Calculated properties

r2SCAN+rVV10 predicts that a wurtzite Al$_{0.67}$Sc$_{0.33}$N(0001) capacitor with short-circuited Mo(110) electrodes (8 cation planes thick, ordered alloy with zigzag chains of the rarer cation, bcc Mo strained to fit the film, single domain, with 1/3 O added for each outermost cation at its top interface) (remark: not checked against measurements; an interface reacted; such voltages were far off in lab checks, mostly with the wrong sign) has a built-in potential at zero displacement field (top minus bottom electron barrier) of 0.14 V.